Calculated properties

At the r2SCAN + spin-orbit coupling level, Fe2IrB (Cmcm) shows an anisotropy constant K of 9.46 MJ/m³, a magnetocrystalline energy of 1.3 meV per magnetic atom, an anisotropy field of 16 T, a κ (magnetic hardness) of 2.27, a BH_max limit of 457 kJ/m³ and a μ₀M_spin of 1.52 T.
According to r2SCAN + spin-orbit coupling, RbGdF4 (P4/mmm) has a μ₀M_spin of 0.81 T.
At the r2SCAN level, Ta3P6TeO24 (R3) shows an effective density of states in the valence band at 300 K of 5.9e+20 cm^-3.
According to r2SCAN+rVV10, RaCl2 (Fm-3m) has a number of electrons in occupied 3p states per Cl atom of 5.8 and an occupied Cl 3p band centre relative to the VBM of -0.72 eV.
According to r2SCAN, Sr2Pt4AgZn3 (P-4m2) has an optical reflectivity R at 450 nm of 52 %, an optical reflectivity R at 550 nm of 56 %, an optical reflectivity R at 633 nm of 57 % and an optical reflectivity R at 650 nm of 59 %.
According to r2SCAN+rVV10, K2YGaCl6 (R3) has a VB1–VB2 splitting of 1.57 eV.
At the r2SCAN+rVV10 level, LiPbPuBr6 (P-31c) shows a valence-band separation Ev1 − Ev2 within the VBM spin channel of 0.00 eV and an absolute energy difference between the majority- and minority-spin VBMs of 1.15 eV.
At the r2SCAN level, EuAu2GaAl (P4/nmm) shows a number of electrons in occupied 4s states per Ga atom of 1.3, a band center ε_4s − EF of occupied Ga states of -6.59 eV, a number of electrons in occupied 4p states per Ga atom of 2.3, a band center ε_4p − EF of occupied Ga states of -3.05 eV, a number of electrons in occupied 3p states per Al atom of 2.2 and a band center ε_3p − EF of occupied Al states of -3.24 eV.
According to r2SCAN, LaScGe (P4/nmm) has an absorption cross section per particle volume (C_abs/V) for a small sphere immersed in water, 400 to 700 nm of 13 μm²/μm³ and an absorption cross section per particle volume (C_abs/V) for a small sphere immersed in water, 700 to 1350 nm of 5.2 μm²/μm³.
At the r2SCAN level, YCu6O8Cl (Fm-3m) shows an imaginary part of the interband dielectric function at 0.5 eV of 14, an imaginary part of the interband dielectric function at 0.75 eV of 11, an imaginary part of the interband dielectric function at 1 eV of 6.4, an imaginary part of the interband dielectric function at 1.25 eV of 3.5, an imaginary part of the interband dielectric function at 1.5 eV of 4.7 and an imaginary part of the interband dielectric function at 2 eV of 5.5.
According to r2SCAN, Mn2Co2Ni2InAl (P-4m2) has a volume of 12.7 A^3/atom.
At the r2SCAN + spin-orbit coupling level, Mn4Pd5In (Pmmm) shows an anisotropy constant K of 0.23 MJ/m³ and a magnetocrystalline energy of 0.054 meV per magnetic atom.
At the r2SCAN+rVV10 level, La8Bi3Te4Se (R-3m) shows an unscreened intraband plasma energy of 3.00 eV, a lowest unscreened intraband plasma energy over electric-field directions of 2.94 eV, an energy of the lowest plasmon mode of 1.31 eV, an optical transparency window width ΔE above the plasmon of 0.00 eV, a fraction of incident sunlight absorbed by an opaque specimen of 61 % and a visible light transmittance of a 10 nm film of 54 %.
According to r2SCAN+rVV10, SiP (P-3m1) has a me* (∥ ab) of 0.43 m_0 and an electron effective mass along c of 0.32 m_0.
At the r2SCAN level, Sr2ZrGeO6 (Fm-3m) shows an incompressibility of 184 GPa.
According to r2SCAN, ordered W0.75Mo0.25B (Imm2) has a D(EF) with spin-orbit interaction of 0.29 per eV per atom.